formula & symmetry & case & method & plasma frequency of the Drude term [eV] \\
\hline
Sr3FeVReO9 & P4mm & wavelength: 555, thickness: 200 & r2SCAN, from the optical spectrum & 2.07 \\
tetragonal Ca8 Mg2 Ni1 Pt1 & P$\bar{4}$m2 & - & r2SCAN, from the optical spectrum & 2.30 \\
C14 Laves phase TbRe$_2$ & - & - & r2SCAN, from the optical spectrum & 3.96 \\
cubic Al3 Cr1 N32 Zr24 & Pm$\bar{3}$m & wavelength: 555, thickness: 200 & r2SCAN, from the optical spectrum & 4.97 \\
tetragonal Cu2 Ge2 Sr1 & I4/mmm & - & r2SCAN+rVV10, from the optical spectrum & 5.88 \\
trigonal Ba1 I12 Rb12 Sn5 & P3m1 & wavelength: 555, thickness: 200 & r2SCAN, from the optical spectrum & 2.07 \\
orthorhombic Mg1 Pr2 Sn4 & Pnma & wavelength: 633, thickness: 10 & PBEsol, from the optical spectrum & 2.51 \\
cubic Mo1 Re2 Ti1 & Fm$\bar{3}$m & - & r2SCAN, from the optical spectrum & 3.93 \\
Sc17Ti18N36 & I-4m2 & wavelength: 633, thickness: 10 & r2SCAN, from the optical spectrum & 3.44 \\
hexagonal Hg2 Mg3 Sr1 & P6/mmm & - & r2SCAN, from the optical spectrum & 5.31 \\
Na3SnBi2 & Pmma & - & r2SCAN+rVV10, from the optical spectrum & 7.02 \\
monoclinic Al4 Na1 O27 Re4 W3 & Pc & - & r2SCAN, from the optical spectrum & 3.48 \\
orthorhombic C9 Si1 & Pnnm & - & r2SCAN+rVV10, from the optical spectrum & 2.83 \\
Li3MgHf12N16 & C2/m & - & r2SCAN, from the optical spectrum & 4.04 \\
trigonal Li6 Mo11 N22 Zn5 & P3m1 & - & r2SCAN+rVV10, from the optical spectrum & 3.04 \\
cubic Ba3 Bi4 O12 & Im$\bar{3}$m & - & r2SCAN+rVV10, from the optical spectrum & 3.16 \\
trigonal Al2 N3 W1 & P3m1 & - & r2SCAN, from the optical spectrum & 1.83 \\
tetragonal Ba3 Ir1 La1 & P4/mmm & - & r2SCAN, from the optical spectrum & 1.97 \\
Nd4SbTe3 & Pm-3m & - & r2SCAN, from the optical spectrum & 4.85 \\
cubic Ca1 Pt4 Sn12 & Im$\bar{3}$ & - & r2SCAN, from the optical spectrum & 3.19 \\
monoclinic Ba5 Bi6 O18 & C2/m & - & r2SCAN, from the optical spectrum & 3.23 \\
tetragonal Ba1 F1 S1 & P4/nmm & - & r2SCAN, from the optical spectrum & 4.49 \\
cubic Ni4 Zn1 Zr1 & F$\bar{4}$3m & - & r2SCAN, from the optical spectrum & 2.97 \\
orthorhombic Ir1 S4 Th6 & Cmcm & - & r2SCAN, from the optical spectrum & 2.78 \\